DFT results

We ran DFT-r2SCAN on an Er substitutional on Ta (Er_Ta) in orthorhombic tantalum(V) nitride (Wyckoff position 4c, coordinated by 6 N at an average distance of 2.08 Å) (remark: a lower state may be missing) and found that its non-4f unpaired-electron count for net charge -2 is 0.0. We ran DFT-r2SCAN on an Er substitutional on Sc (Er_Sc) in Al7N8Sc (space group #8) (alloy with an ordered atomic arrangement) and found that its non-4f unpaired-electron count for net charge +1 is 1 and its non-4f unpaired-electron count for net charge 0 is 0.0.